La3Mg3Pd2In [P-62m] by r²SCAN => volume 25.2 Å³/atom